CoNiSi$_4$ [R-3m], (0001) surface plane / r2SCAN meta-GGA (remark: on the first side of (0001), S next to Si, H to Co and Si) / r2SCAN energy of H$_2$S fragments coadsorbed on neighboring sites -1.01 eV
Pd$_3$Pt$_4$ [Immm], (017) surface plane / r2SCAN meta-GGA (remark: on (017), S next to Pt, H to Pd and Pt) / r2SCAN energy of H$_2$S fragments coadsorbed on neighboring sites -1.81 eV
FePd$_6$Au [P4/mmm], (112) surface plane / r2SCAN meta-GGA (remark: on (112), S next to Fe and Pd, H to Au and Pd) / r2SCAN energy of H$_2$S fragments coadsorbed on neighboring sites -1.62 eV
Pd₂TmSi(101) slab [Pnma, orthorhombic] / r2SCAN meta-GGA (remark: on (101), S next to Tm, H to Pd and Tm) / r2SCAN energy of H$_2$S fragments coadsorbed on neighboring sites -1.94 eV
SrPd$_2$Ga$_3$ [P6/mmm], (10-10) surface plane / r2SCAN meta-GGA (remark: on the SrGa side of (10−10), S next to Sr, H to Ga and Sr) / r2SCAN energy of H$_2$S fragments coadsorbed on neighboring sites -1.82 eV
SmPdGa [Pnma], (101) surface plane / r2SCAN meta-GGA (remark: on (101), next to Pd and Sm) / r2SCAN energy of H$_2$S fragments coadsorbed on neighboring sites -2.74 eV
GaPd₂Sm(101) slab [Pnma, orthorhombic] / r2SCAN meta-GGA (remark: on (101), next to Pd and Sm) / r2SCAN energy of H$_2$S fragments coadsorbed on neighboring sites -2.05 eV
half-Heusler ScPdBi [F-43m], (100) surface / r2SCAN meta-GGA (remark: on (100), next to Pd and Sc) / r2SCAN energy of H$_2$S fragments coadsorbed on neighboring sites -1.45 eV